Computed values

With AM05, we obtain for the Y-Pt-Sn compound YPt2Sn (Fm-3m) an enthalpy of formation of -0.88 eV per atom.
With HSE06, we obtain for scandium lutetium oxide (Sc3LuO6) (P3m1) an enthalpy of formation of -3.60 eV per atom.
Calculations on ordered La2Si1.5Ge0.5O7 (Pm) with r2SCAN yield a static dielectric constant of 11.0.
Calculations on ordered Rb0.5K0.5Ba0.5Sr0.5Br3 (R3) with HSE06 yield a calculated band gap of 5.70 eV.